DFT results

Within r2SCAN+rVV10, Ge on S's site in galena (PbS) (space group Fm-3m) (remark: a lower state may be missing) is found to have a no. of unpaired electrons for defect charge -1 of 1, a no. of unpaired electrons for defect charge -2 of 0.0 and a Ge local moment for q = -1 (PAW sphere) of 0.14 μB.
Within r²SCAN, an Au interstitial defect (Au<sub>i</sub>) in paratellurite (tellurium dioxide) (remark: a lower state may be missing; the spin is unsure) is found to have a no. of unpaired electrons for defect charge +3 of 0.0, a no. of unpaired electrons for defect charge +2 of 1, a no. of unpaired electrons for defect charge +1 of 0.0, a no. of unpaired electrons for defect charge -1 of 0.0 and an Au local moment for q = +2 (PAW sphere) of 0.37 μB.
Within r²SCAN, Ba on In's site in InAl3P4 (space group P-43m) (an ordered alloy) is found to have a no. of unpaired electrons for defect charge +1 of 0.0, a no. of unpaired electrons for defect charge 0 of 1, a no. of unpaired electrons for defect charge -1 of 0.0 and a Ba local moment for q = 0 (PAW sphere) of 0.04 μB.
A Pd interstitial defect (Pd<sub>i</sub>) in orthorhombic SBT (space group Cmc2<sub>1</sub>, orthorhombic) was studied in r²SCAN (remark: the spin is unsure; a lower state may be missing), where its no. of unpaired electrons for defect charge +4 equals 0.0, its no. of unpaired electrons for defect charge +3 equals 1, its no. of unpaired electrons for defect charge +2 equals 0.0, its no. of unpaired electrons for defect charge +1 equals 1, its no. of unpaired electrons for defect charge 0 equals 0.0 and its Pd local moment for q = +3 (PAW sphere) equals 0.28 μB.